Task: estimate the DFT-r2SCAN result for Mg6PdCd2 in P-62m, hexagonal.
Answer: E_form -0.25 eV/atom

Q: What does DFT-r2SCAN give for SrPtSb in P-6m2?
A: The 300 K resistivity of 8-nm-wide square nanowires calculated with the r²SCAN functional is 28.6 μΩ·cm.

Q: What does r2SCAN+rVV10 give for KSrGaH6 in F-43m?
A: The magnetization M is 0.00 μ_B/atom.

Q: What does DFT-HSE06 give for spinel cadmium orthosilicate?
A: The average volume per atom is 11.7 Å^3/atom.

Task: estimate the DFT-r2SCAN result for NaLi2PH2 in Pmc2_1, orthorhombic.
Answer: E_form -0.45 eV/atom

Q: What does DFT-r2SCAN give for Ho2Ge2O7 pyrogermanate?
A: The electronic part of the relative permittivity (ε_el) is 3.50, the lowest zone-centre optical mode frequency is 57 1/cm, the maximum zone-center phonon frequency with LO-TO splitting is 902 1/cm and the average polar-mode frequency ⟨ω⟩ is 202 1/cm.

Q: What does r2SCAN+rVV10 give for RbInSBr2 in Cmce, orthorhombic?
A: The bulk modulus is 16 GPa.

Task: estimate the r2SCAN+U+rVV10 result for chromium oxybromide in Pmmn, orthorhombic (remark: the magnetic order is undecided).
Answer: magnetization M 1.00 μ_B/atom

Task: estimate the DFT-r2SCAN result for ThSiO4 in I41/amd.
Answer: electronic part of the relative permittivity (ε_el) 3.51, lowest zone-centre optical mode frequency 121 1/cm and maximum zone-center phonon frequency with LO-TO splitting 1038 1/cm

Task: estimate the at 0 K, r2SCAN result for LiAsP2O7 in P1, triclinic.
Answer: largest linear electro-optic coefficient at constant strain 21.18 pm/V, clamped n³r along the optimal direction 120.7 pm/V and maximum clamped n³r/ε (ε along the applied field) 7.44 pm/V

Task: estimate the DFT-r2SCAN result for K5NaO2Cl2 in Amm2.
Answer: electronic part of the relative permittivity (ε_el) 2.60

Task: estimate the DFT-r2SCAN result for Li5Pd4 in P-3m1.
Answer: E_form -0.37 eV/atom

Q: What does DFT-HSE06 give for CsScO2 in P63/mmc?
A: The magnetization M is 0.00 μ_B/atom.

Task: estimate the DFT-r2SCAN result for BaPd2BiSb in P4/nmm, tetragonal.
Answer: v_F (rms) 5.16 10⁵ m/s and intermediate-to-minimum plasma frequency ratio 2.6

Task: estimate the DFT-r2SCAN result for ThAu2P2 in P-3m1, trigonal.
Answer: electronic part of the relative permittivity (ε_el) 24.84, lowest zone-centre optical mode frequency 48 1/cm and maximum zone-center phonon frequency with LO-TO splitting 261 1/cm

Q: What does DFT-r2SCAN give for Sr2AlSbO6 in I4/m, tetragonal?
A: The E_form is -2.79 eV/atom.